First-principles data

When a (010) film of Sr4RhAg (about 14 Å thick (on the ordered crystal's own axes), with Ba for the outermost Sr) is calculated with HSE06 hybrid DFT, the workfunction is 2.4 eV.